{"formula": "orthorhombic Gd2WO6", "sg": "P212121, no. 19", "case": "(001)-oriented surface, O termination above O, O and W, from the bulk band edges", "xc": "hybrid DFT (HSE06)", "EA [eV]": 3.8}
{"formula": "monoclinic C3H4KN7O", "sg": "P21, no. 4", "case": "(10-1)-oriented surface, half a layer of H termination above CN2, from the bulk band edges", "xc": "hybrid DFT (HSE06)", "EA [eV]": 1.6}